Calculated properties

| formula | theory | remark | result |
|---|---|---|---|
| a-SiN0.852 (ρ = 2.725 g/cm³) | r2SCAN+rVV10 | a learned potential made the glass | Young's modulus (Y) 196 GPa; CN_avg 3.51; mean bond length ⟨d⟩ 1.887 Å; ΔE_f -0.745 eV per atom; pressure (−Tr(σ)/3) -3.0 GPa |
| a-Si0.145C0.855:H (17 at.% H, ρ = 1.800 g/cm³) | r2SCAN+rVV10 | a learned potential made the glass | Young's modulus (Y) 118 GPa; CN_avg 3.20; mean bond length ⟨d⟩ 1.603 Å; ΔE_f 0.389 eV per atom; pressure (−Tr(σ)/3) -2.1 GPa |
| a-Si0.85N0.15:H (20 at.% H, ρ = 2.412 g/cm³) | r2SCAN+rVV10 | a learned potential made the glass | Young's modulus (Y) 114 GPa; CN_avg 3.88; mean bond length ⟨d⟩ 2.193 Å; ΔE_f 0.0121 eV per atom; pressure (−Tr(σ)/3) 3.7 GPa |
| a-Si0.822C0.178:H (27 at.% H, ρ = 1.908 g/cm³) | r2SCAN+rVV10 | a learned potential made the glass | Young's modulus (Y) 72.9 GPa; CN_avg 3.91; mean bond length ⟨d⟩ 2.273 Å; ΔE_f 0.197 eV per atom; pressure (−Tr(σ)/3) -1.6 GPa |
| a-B0.705N0.295:H (22 at.% H, ρ = 2.413 g/cm³) | r2SCAN+rVV10 | a learned potential made the glass | Young's modulus (Y) 327 GPa; CN_avg 4.57; mean bond length ⟨d⟩ 1.655 Å; ΔE_f -0.341 eV per atom; pressure (−Tr(σ)/3) 9.3 GPa |
| a-Si0.266C0.681N0.053:H (6 at.% H, ρ = 2.289 g/cm³) | r2SCAN+rVV10 | a learned potential made the glass | Young's modulus (Y) 192 GPa; CN_avg 3.41; mean bond length ⟨d⟩ 1.719 Å; ΔE_f 0.332 eV per atom; pressure (−Tr(σ)/3) -2.9 GPa |
| a-SiC4.882 (ρ = 2.078 g/cm³) | r2SCAN+rVV10 | a learned potential made the glass | Young's modulus (Y) 178 GPa; CN_avg 3.23; mean bond length ⟨d⟩ 1.625 Å; ΔE_f 0.576 eV per atom; pressure (−Tr(σ)/3) -2.5 GPa |
| a-B-N-C (38 at.% N and 5 at.% C, balance B, ρ = 2.523 g/cm³) | r2SCAN+rVV10 | a learned potential made the glass | Young's modulus (Y) 289 GPa; CN_avg 3.45; mean bond length ⟨d⟩ 1.531 Å; ΔE_f -0.640 eV per atom; pressure (−Tr(σ)/3) 2.2 GPa |
| a-Si0.165C0.835:H (15 at.% H, ρ = 2.812 g/cm³) | r2SCAN+rVV10 | a learned potential made the glass | Young's modulus (Y) 352 GPa; CN_avg 3.71; mean bond length ⟨d⟩ 1.658 Å; ΔE_f 0.469 eV per atom; pressure (−Tr(σ)/3) 14 GPa |
| amorphous Si43N42H15 at 2.571 g/cm³ | r2SCAN+rVV10 | a learned potential made the glass | Young's modulus (Y) 171 GPa; mean bond length ⟨d⟩ 1.813 Å; ΔE_f -0.738 eV per atom; pressure (−Tr(σ)/3) -1.6 GPa |
| a-SiN (ρ = 2.971 g/cm³) | r2SCAN+rVV10 | a learned potential made the glass | Young's modulus (Y) 246 GPa; mean bond length ⟨d⟩ 1.836 Å; ΔE_f -0.864 eV per atom; pressure (−Tr(σ)/3) -1.7 GPa |
| a-Si0.938N0.062:H (20 at.% H, ρ = 2.348 g/cm³) | r2SCAN+rVV10 | a learned potential made the glass | Young's modulus (Y) 106 GPa; CN_avg 3.95; mean bond length ⟨d⟩ 2.270 Å; ΔE_f 0.149 eV per atom; pressure (−Tr(σ)/3) 4.6 GPa |
| amorphous B49H35C16 at 1.921 g/cm³ | r2SCAN+rVV10 | a learned potential made the glass | Young's modulus (Y) 180 GPa; CN_avg 5.22; mean bond length ⟨d⟩ 1.719 Å; ΔE_f 0.132 eV per atom; pressure (−Tr(σ)/3) 7.5 GPa |
| a-Si0.506C0.494:H (17 at.% H, ρ = 1.916 g/cm³) | r2SCAN+rVV10 | a learned potential made the glass | Young's modulus (Y) 120 GPa; mean bond length ⟨d⟩ 1.914 Å; ΔE_f 0.198 eV per atom; pressure (−Tr(σ)/3) -4.6 GPa |
| amorphous C52Si40B8 at 2.400 g/cm³ | r2SCAN+rVV10 | a learned potential made the glass | Young's modulus (Y) 216 GPa; mean bond length ⟨d⟩ 1.866 Å; ΔE_f 0.293 eV per atom; pressure (−Tr(σ)/3) -9.6 GPa |
| a-Si0.419C0.581:H (26 at.% H, ρ = 2.373 g/cm³) | r2SCAN+rVV10 | a learned potential made the glass | Young's modulus (Y) 194 GPa; mean bond length ⟨d⟩ 1.870 Å; ΔE_f 0.0788 eV per atom; pressure (−Tr(σ)/3) -1.3 GPa |
| a-C-H-Si-O (10 at.% H, 10 at.% Si and 5 at.% O, balance C, ρ = 3.112 g/cm³) | r2SCAN+rVV10 | a learned potential made the glass | Young's modulus (Y) 500 GPa; CN_avg 3.68; mean bond length ⟨d⟩ 1.603 Å; ΔE_f 0.300 eV per atom; pressure (−Tr(σ)/3) 17 GPa |
| a-SiC4.235N0.647 (ρ = 2.659 g/cm³) | r2SCAN+rVV10 | a learned potential made the glass | Young's modulus (Y) 286 GPa; CN_avg 3.34; mean bond length ⟨d⟩ 1.609 Å; ΔE_f 0.300 eV per atom; pressure (−Tr(σ)/3) 0.78 GPa |
| amorphous B46C46H8 at 2.872 g/cm³ | r2SCAN+rVV10 | a learned potential made the glass | Young's modulus (Y) 511 GPa; CN_avg 4.63; mean bond length ⟨d⟩ 1.630 Å; ΔE_f 0.420 eV per atom; pressure (−Tr(σ)/3) 25 GPa |
| a-SiC1.474N0.158 (ρ = 2.334 g/cm³) | r2SCAN+rVV10 | a learned potential made the glass | Young's modulus (Y) 187 GPa; mean bond length ⟨d⟩ 1.819 Å; ΔE_f 0.345 eV per atom; pressure (−Tr(σ)/3) -4.3 GPa |
| a-SiC0.053 (ρ = 2.349 g/cm³) | r2SCAN+rVV10 | a learned potential made the glass | Young's modulus (Y) 124 GPa; mean bond length ⟨d⟩ 2.314 Å; ΔE_f 0.277 eV per atom; pressure (−Tr(σ)/3) 0.22 GPa |
| amorphous C62Si38 at 2.297 g/cm³ | r2SCAN+rVV10 | a learned potential made the glass | Young's modulus (Y) 190 GPa; mean bond length ⟨d⟩ 1.832 Å; ΔE_f 0.471 eV per atom; pressure (−Tr(σ)/3) -5.4 GPa |
| a-B-N (41 at.% N, balance B, ρ = 3.486 g/cm³) | r2SCAN+rVV10 | a learned potential made the glass | Young's modulus (Y) 739 GPa; CN_avg 4.34; mean bond length ⟨d⟩ 1.579 Å; ΔE_f -0.522 eV per atom; pressure (−Tr(σ)/3) 43 GPa |